Calculated properties

Q: What does HSE06+D3(BJ) give for MoW₂ZrSe₃S₅ (Pm, monoclinic) (remark: doubtful: the average over energy may be far from the value at the Fermi level itself, and can even change the other way)?
A: The density of states within about 0.4 eV of the Fermi level is 0.156 states/eV per atom.